Calculated properties

Within DFT (r2SCAN), Rh 3d in Sn2Rh (Cmce) (reference: rhodium, in space group 225) is found to have an electron binding energy with the Fermi level taken as zero of 306.85 eV, a core-level binding energy shift of -0.35 eV, a core-level shift in the initial-state approximation of -0.73 eV and a final-state screening contribution to the chemical shift of 0.37 eV. Y2Te3 (Fddd) was studied in r2SCAN and r2SCAN+rVV10, where its optical dielectric constant equals 8.23, its lattice contribution to the static dielectric constant equals 8.25, its index of refraction (n) equals 2.87, its optical anisotropy Δn equals 0.034, its below-gap reflectance equals 0.233 and its electronic contribution to the polarizability equals 29.2 Å³ per formula unit.